First-principles data

According to HISS, the (0 1 0) face of orthorhombic ZrAuAl2 in Cmcm (15.3-Å-thick slab) (remark: doubtful: it includes the strain energy of another functional's geometry) has a specific surface energy of 1.75 J/m2.
At the r2SCAN level, a Pd dopant on a Pt site in C15 Laves phase BaPt2 (site fraction 1/16) shows an electronic density of states near the Fermi level (within about 0.4 eV) of 0.425 states/eV per atom.
At the MS-B86bl level, a (110) thin film of Pd3Te (~14 Å thick) shows a vacuum work function of 4.37 eV.
According to DD-PBE0, monoclinic Y2ZnMnO6 in C2/m has a calculated width of the largest electronic gap close to E_F of 3.603 eV, a calculated HOMO-LUMO energy gap ΔE_HL of 3.603 eV and a maximum spin magnetic moment on a single atom of 2.655 Bohr magnetons.
According to vdW-DF2, the (110) surface of BNbO4 in F-43m (8.1 Å film) (remark: doubtful: it includes the strain energy of another functional's geometry) has a specific surface energy of 2.04 J/m2.
At the PBEsol level, a Zr dopant on a Ta site (14-fold site) in tetragonal Ta4Mo3 in I4/mmm (site fraction 1/20) shows an electronic density of states near the Fermi level (within about 0.4 eV) of 0.890 states/eV per atom.
At the PBEsol level, the (11-20) surface of BaMoF6 in R-3 (15.9 Å film) shows an electronic density of states near the Fermi level (within about 0.2 eV) of 0.791 states/eV per atom, a degree of spin polarisation around E_F of 100 % and a maximum spin magnetic moment on a single atom of 1.390 Bohr magnetons.
At the MS1 level, rhombohedral lanthanum titanium trioxide in R-3c shows an electronic density of states near the Fermi level (within about 0.4 eV) of 0.474 states/eV per atom.